Calculated properties

We ran SevenNet-l3i5 (machine-learned potential) on GdY5 (space group Amm2) (remark: without LO-TO splitting) and found that its highest optical phonon frequency at Γ is 109 1/cm.

When orthorhombic YScAlN3 (space group Imm2) is calculated with MACE-MPA-0+D3(BJ) (machine-learned potential), the average volume per atom is 11.4 Å³/atom.

When triclinic MgZnSnGeN4 (space group P1) is calculated with PET-OMat-S (machine-learned potential), the average volume per atom is 13.0 Å³/atom.

Experiment gives Cu (Fm-3m) a mean surface energy of 1.78 J/m². We ran DFT (PBEsol) on the (111) surface of fcc copper (film thickness 10.3 Å) and found that its surface energy σ is 1.66 J m-2.

When a Bi-on-Te substitution (BiTe) in trigonal NbWSe3Te (space group P3m1) (25% Bi-doped) is calculated with rVV10, the a-axis lattice constant is 3.433 Å, the unit-cell edge length c is 13.70 Å, the mean distance between the dopant and its 3 nearest neighbours is 3.085 Å and the ΔV_atom/V_atom is -0.503 %.

When the (110) surface of Nowotny–Juza lithium zinc nitride (film thickness 10.3 Å) is calculated with PBE+D3(BJ) (remark: doubtful: it includes the strain energy of another functional's geometry), the surface energy σ is 1.60 J m-2.

When a neutral vacancy on the Ge sublattice (VGe) (site 5 of 5) in trigonal ordered Sn0.25Ge0.625Si0.125 (space group P3m1) ((0001) biaxial strain ε = -2.4%, 32-atom cell, relative to the pure elements) is calculated with DFT (PBEsol) (remark: doubtful), the ΔEf is 0.87 eV.

When a freestanding sheet of monoclinic ordered MoTe1.5S0.5 (space group Cm) (2-layer-thick film) is calculated with DFT-LDA, the calculated direct gap Eg,dir is 0.752 eV.

When the (110) surface of NbRu2Al (space group Fm-3m) (6.4 Å film) is calculated with r2SCAN meta-GGA, the density of states within about 0.2 eV of the Fermi energy is 0.683 states/eV per atom.

When a sheet of Al2TeS is calculated with r2SCAN meta-GGA, the hole conductivity effective mass (directional harmonic mean) is 0.220 m0.

When the (111) surface of cubic Pt3Hg (space group Pm-3m) (film thickness 9.2 Å) is calculated with PET-OMAD-S (machine-learned potential), the surface energy σ is 1.16 J m-2.

When tetragonal LiCaMg2 (space group P4/mmm) is calculated with DFT (PBEsol), the average volume per atom is 25.2 Å³/atom.

We ran DFT (PBEsol) on the (10-10) surface of wurtzite magnesium selenide (space group P63mc) (film thickness 11.0 Å) and found that its ⟨dNN⟩ is 2.516 Å, its vertical distance between the film's topmost and bottommost nuclei is 8.960 Å and its min. internuclear distance is 2.450 Å.

We ran HSE06 hybrid DFT on the (001) surface of monoclinic manganese tungstate (space group P2/c) (film thickness 7.5 Å) and found that its CBM depth below vacuum is 4.06 eV.

We ran DFT (PBEsol) on the (010) surface of orthorhombic LiC (space group Immm) (film thickness 12.0 Å) and found that its VBM depth below vacuum is 6.21 eV.

We ran r2SCAN+D3(BJ) on a freestanding sheet of tetragonal silicon disulfide (space group P42/nmc) (3-layer-thick film) and found that its hole conductivity effective mass (directional harmonic mean) is 0.623 m0.